gas-phase negative ion formation via e⁻ + SbO₂F → SbO₂⁻ + F by B2GP-PLYP-D3(BJ)//ωB97X-D3(BJ) (remark: not checked against measurements) => thermochemical threshold at 0 K 0.12 eV
the gas-phase dissociative ionization e⁻ + AlH2Ph → AlH2 + Ph⁺ + 2 e⁻ by r²SCAN-D4//ωB97X-D3(BJ) (remark: not checked against measurements) => thermochemical threshold at 0 K 11.90 eV
gas-phase dissociative ionization e⁻ + SiF3(OiPr) → SiF3⁺ + OiPr + 2 e⁻ by PBE0-D3(BJ)//ωB97X-D3(BJ) (remark: not checked against measurements) => thermochemical threshold at 0 K 14.43 eV
the gas-phase ion-pair formation e⁻ + SnH2(tBu) → SnH2⁻ + tBu⁺ + e⁻ by B2GP-PLYP-D3(BJ)//ωB97X-D3(BJ) (remark: not checked against measurements) => thermochemical threshold at 0 K 6.96 eV
gas-phase ion-pair formation e⁻ + Si(nPr)(OMe)2 → Si(nPr)(OMe)⁺ + OCH3⁻ + e⁻ by r²SCAN-D4//ωB97X-D3(BJ) (remark: not checked against measurements) => thermochemical threshold at 0 K 9.40 eV
the gas-phase dissociative electron attachment e⁻ + Al(NEtMe)2 → Al(NEtMe) + NEtMe⁻ by r²SCAN-D4//ωB97X-D3(BJ) (remark: not checked against measurements) => thermochemical threshold at 0 K 1.53 eV
gas-phase ion-pair formation e⁻ + SiMe3(NMe2) → SiMe2(NMe2)⁺ + CH3⁻ + e⁻ by CCSD(T)//ωB97X-D3(BJ) (remark: not checked against measurements) => thermochemical threshold at 0 K 9.24 eV
the gas-phase ion-pair formation e⁻ + CoF2(OH) → CoF2⁺ + OH⁻ + e⁻ by CCSD(T)//ωB97X-D3(BJ) (remark: not checked against measurements) => thermochemical threshold at 0 K 11.62 eV
gas-phase ion-pair formation e⁻ + TiCpBr → TiCp⁺ + Br⁻ + e⁻ by PBE0-D3(BJ)//ωB97X-D3(BJ) (remark: not checked against measurements) => thermochemical threshold at 0 K 7.08 eV
H⁺ fragment ion production via e⁻ + (CF₃)₂CHOH → (CF₃)₂COH + H⁺ + 2e⁻ in the gas phase, parent molecule: hexafluoroisopropanol by CCSD(T)//ωB97X-D3(BJ) => thermochemical threshold at 0 K 17.73 eV
gas-phase EI fragmentation pathway Rh(SiH₃)(CO)₄ + e⁻ → [Rh(CO)₄]⁺ + SiH₃ + 2e⁻ by r²SCAN-D4//ωB97X-D3(BJ) (remark: not checked against measurements) => thermochemical threshold at 0 K 9.52 eV
the gas-phase dissociative ionization e⁻ + MnOBr → MnO⁺ + Br + 2 e⁻ by CCSD(T)//ωB97X-D3(BJ) (remark: not checked against measurements) => thermochemical threshold at 0 K 11.77 eV
Cl⁺ fragment ion production via e⁻ + TiHCl₂ → TiHCl + Cl⁺ + 2e⁻ in the gas phase by CCSD(T)//ωB97X-D3(BJ) (remark: not checked against measurements) => thermochemical threshold at 0 K 17.67 eV
the gas-phase dissociative electron attachment e⁻ + AuMe(PF3) → AuMe⁻ + PF3 by PBE0-D3(BJ)//ωB97X-D3(BJ) (remark: not checked against measurements) => thermochemical threshold at 0 K 0.90 eV
the gas-phase dissociative ionization e⁻ + AgO → Ag⁺ + O + 2 e⁻ by ωB97M-V//ωB97X-D3(BJ) (remark: not checked against measurements) => thermochemical threshold at 0 K 9.36 eV
gas-phase EI fragmentation pathway Ta(SiCl₃)Cl₄ + e⁻ → [TaCl₄]⁺ + SiCl₃ + 2e⁻ by r²SCAN-D4//ωB97X-D3(BJ) (remark: not checked against measurements) => thermochemical threshold at 0 K 8.88 eV
gas-phase dissociative ionization e⁻ + SiMe3 → SiMe2⁺ + CH3 + 2 e⁻ by CCSD(T)//ωB97X-D3(BJ) (remark: not checked against measurements) => thermochemical threshold at 0 K 10.49 eV
e + NbOBr → Br + NbO+ + 2e (dissociative ionization, gas phase) by CCSD(T)//ωB97X-D3(BJ) (remark: not checked against measurements; some of this molecule's thresholds have a large triples correction) => thermochemical threshold at 0 K 11.00 eV
gas-phase dissociative ionization e⁻ + Mg(NEt2)(OH) → Mg(OH) + NEt2⁺ (rearranged) + 2 e⁻ by r²SCAN-D4//ωB97X-D3(BJ) (remark: not checked against measurements) => thermochemical threshold at 0 K 7.98 eV
EI fragmentation GeF₃(OH) + e⁻ → [OH]⁺ + GeF₃ + 2e⁻ (gas phase) by CCSD(T)//ωB97X-D3(BJ) (remark: not checked against measurements) => thermochemical threshold at 0 K 17.49 eV
gas-phase negative ion formation via e⁻ + C₂F₅ → CF₃CF + F⁻, parent molecule: pentafluoroethyl radical by B2GP-PLYP-D3(BJ)//ωB97X-D3(BJ) (remark: not checked against measurements) => thermochemical threshold at 0 K 1.47 eV
gas-phase negative ion formation via e⁻ + NiHF → NiH⁻ + F by r²SCAN-D4//ωB97X-D3(BJ) (remark: not checked against measurements; a ground state's spin is unsure) => thermochemical threshold at 0 K 3.94 eV
gas-phase ion-pair formation e⁻ + n-C3F7I → CF3CF2CFI⁺ + F⁻ + e⁻, parent molecule: heptafluoro-1-iodopropane by ωB97M-V//ωB97X-D3(BJ) (remark: not checked against measurements) => thermochemical threshold at 0 K 10.03 eV
gas-phase dissociative ionization e⁻ + BeMe2 → BeMe + CH3⁺ + 2 e⁻ by CCSD(T)//ωB97X-D3(BJ) (remark: not checked against measurements) => thermochemical threshold at 0 K 13.81 eV
the gas-phase dissociative ionization e⁻ + Mo(cod)(CO)3 → Mo(cod)(CO)2 + CO⁺ + 2 e⁻, cod: 1,5-cyclooctadiene by B2GP-PLYP-D3(BJ)//ωB97X-D3(BJ) (remark: not checked against measurements) => thermochemical threshold at 0 K 16.06 eV
gas-phase negative ion formation via e⁻ + PO₂Br → PO₂ + Br⁻ by r²SCAN-D4//ωB97X-D3(BJ) (remark: not checked against measurements) => thermochemical threshold at 0 K -0.49 eV
gas-phase ion-pair formation e⁻ + AlMe(SiMe3) → AlMe⁺ + SiMe3⁻ + e⁻ by CCSD(T)//ωB97X-D3(BJ) (remark: not checked against measurements) => thermochemical threshold at 0 K 8.32 eV
gas-phase dissociative ionization e⁻ + MoCpMe(CO) → MoCp(CO)⁺ + CH3 + 2 e⁻ by r²SCAN-D4//ωB97X-D3(BJ) (remark: not checked against measurements; a ground state's spin is unsure) => thermochemical threshold at 0 K 8.83 eV
gas-phase dissociative electron attachment e⁻ + AlCp → Al⁻ + Cp by ωB97M-V//ωB97X-D3(BJ) (remark: not checked against measurements) => thermochemical threshold at 0 K 3.78 eV
gas-phase dissociative electron attachment e⁻ + InMe(OEt) → InMe + OEt⁻ by CCSD(T)//ωB97X-D3(BJ) (remark: not checked against measurements) => thermochemical threshold at 0 K 0.20 eV
the gas-phase dissociative ionization e⁻ + AlOCl2 → AlOCl⁺ + Cl + 2 e⁻ by r²SCAN-D4//ωB97X-D3(BJ) (remark: not checked against measurements) => thermochemical threshold at 0 K 13.27 eV
gas-phase dissociative electron attachment e⁻ + YH(OEt)2 → Y(OEt)2 + H⁻ by ωB97M-V//ωB97X-D3(BJ) (remark: not checked against measurements) => thermochemical threshold at 0 K 2.26 eV